DFT results

GGA-PBEsol predicts that germanium incorporated on the indium sublattice (Ge(In)) in ordered In0.5Al0.5Sb (R3m) (biaxially strained by -1% in the (0001) plane ({111} in cubic notation), substituted fraction 1/7) has a calculated gap between filled and empty levels of 0.000 eV.
HISS predicts that molybdic oxide-II has a calculated widest gap near the Fermi level of 3.907 eV and a calculated gap between filled and empty levels of 3.907 eV. In experiments on MoO3 (Pnma), the band gap is 2.9 eV (direct).
r2SCAN+D3(BJ) predicts that a 2D form of ScSiTe3 (P-31m) (1-layer) has an ionization potential of 5.63 eV.
LDA predicts that a (110)-oriented film of SrCaMgP2 (film thickness ~8 Å, plane indexed on the ordered lattice, Cd replacing the outermost Ca atoms) has an ionization potential of 4.08 eV.
GGA-PBEsol gives a (100) film of HfTaSi (about 11 Å thick (on the ordered crystal's own axes), with Zr for the outermost Ta) a work function of 3.83 eV.
GGA-PBEsol predicts that cobalt incorporated on the platinum sublattice (Co(Pt)) (site 2 of 4) in Ca2HfPt7P3 (F222) (substitution level 1/14) has a substitution energy of 0.85 eV.
HSEsol predicts that palladium incorporated on the platinum sublattice (Pd(Pt)) (4-fold site) in Sr2MnPt3Si4 (C222) (substitution level 1/9) has a density of states within about 0.4 eV of the Fermi level of 0.344 states/eV per atom, a spin polarisation near the Fermi level of 4.95 %, a net spin moment of the cell of 11.4 μB and a largest spin moment on one atom of 4.085 μB.
GGA-PBEsol gives the (010) surface of Zr2CrN3 (Immm) (6.7 Å film) a surface energy of 1.39 J/m².
MACE-MPA-0 (machine-learned potential) predicts that Nb2Au (P4/nmm) has a formation energy of -0.12 eV per atom.
N12 gives Sr2GeO4 (I4/mmm) a mean electron effective mass of 0.43 electron masses.
HSE gives a (001)-oriented film of SrMgZn (ca. 8 Å thick, in the ordered crystal's own setting) a work function of 2.32 eV.
GGA-PBEsol gives a neutral vacancy on the platinum sublattice (V(Pt)) (site 1 of 5) in Mg3Pt12Bi (P4/mmm) (32 atoms/cell) a density of states within about 0.4 eV of the Fermi level of 0.696 states/eV per atom.
r²SCAN gives the (010) surface of MgZnS2 (Pnma) (5.5 Å film) an ionization potential of 5.84 eV.
rVV10 gives zinc incorporated on the niobium sublattice (Zn(Nb)) in 1T-niobium(IV) sulfide (P-3m1) (substitution level 1/9) a substitution energy of 2.48 eV.
GGA-PBEsol gives neutral titanium on the germanium site (Ti(Ge)) in Ti3Mo3Ge2Si (P31m) (27 atoms/cell) a density of states within about 0.4 eV of the Fermi level of 0.774 states/eV per atom.
r2SCAN+rVV10 gives the (110) surface plane of CoAgAl (I4mm) (d_slab = 8.2 Å) a work function of 4.76 eV.
HSE predicts that the (11-20) surface plane of LaAu2AgAl2 (P-3m1) (d_slab = 11.0 Å) has a work function of 3.99 eV.
AK13 gives boron incorporated on the silicon sublattice (B(Si)) in CdSiPAs (I212121) (substitution level 1/10) a calculated widest gap near the Fermi level of 2.076 eV and a calculated gap between filled and empty levels of 0.000 eV.
GGA-PBEsol predicts that Cs2Rh2NiS4 (Fmmm) has a calculated band gap of 0.00 eV.
LDA gives neutral nickel on the aluminum site (Ni(Al)) (10-fold site) in MgNi4Al8 (C2/m) (26 atoms/cell) a density of states within about 0.4 eV of the Fermi level of 0.378 states/eV per atom.
GGA-PBEsol predicts that PtNi2Al3 (P-3m1) has a density of states within about 0.4 eV of the Fermi level of 0.422 states/eV per atom.
r²SCAN predicts that the (11-20) surface plane of Ga2Al2BAs5 (R3m) (d_slab = 5.8 Å) has an ionization potential of 4.89 eV.
GGA-PBEsol predicts that V5CoPt4 (P4/mmm) has an elastic constant C33 of 446.1 GPa, an elastic constant C44 of 164.9 GPa, a Poisson's ratio (Hill average) of 0.273, a longitudinal speed of sound in a polycrystal of 5.781 km/s, a transverse speed of sound in a polycrystal of 3.230 km/s and an elastic Debye temperature of 451.9 K.
optB86b-vdW predicts that Fe6PtPdNi4 (P4mm) has a density of states within about 0.4 eV of the Fermi level of 0.832 states/eV per atom, a spin polarisation near the Fermi level of -43.35 % and a largest spin moment on one atom of 2.672 μB.
r²SCAN predicts that niobium incorporated on the titanium sublattice (Nb(Ti)) (next to 2 As and 10 Ti) in Ti3As (I-4) (substitution level 1/24) has a substitution energy of 0.09 eV.
GGA-PBEsol predicts that KAlTi2O6 (C2/c) has a volume of 14.8 Å³ per atom.
SOGGA gives Hf substituting for Pd in L12 Pd3Sn (Pm-3m) (1 in 24) (remark: doubtful: it includes the strain energy of another functional's geometry) a substitution energy of -0.60 eV.
LDA predicts that a neutral Ti vacancy (site 1 of 2) in Ti2AlN (R3m) (28-atom cell, from the pure elements) (remark: doubtful: it includes the strain energy of another functional's geometry) has a formation energy of 4.07 eV.
r²SCAN predicts that cesium incorporated on the barium sublattice (Cs(Ba)) (site 1 of 2) in 4H-barium ruthenium trioxide (P63/mmc) (substitution level 1/8) has a density of states within about 0.4 eV of the Fermi level of 0.603 states/eV per atom.
r²SCAN gives the (100) surface plane of Cu2SiS3 (Cmc21) (d_slab = 5.4 Å) an electron affinity of 3.58 eV.
r²SCAN gives a (010)-oriented film of Mg3Ga2Al (film thickness ca. 7 Å, Miller indices {001} in the underlying tetragonal lattice, Cd substitution at the outermost Mg positions) a calculated band gap of 0.00 eV.
LDA predicts that Bi substituting for Zr (next to 6 Te) in Zr3Se2Te4 (P-3m1) (1 in 12) has a density of states within about 0.4 eV of the Fermi level of 0.346 states/eV per atom.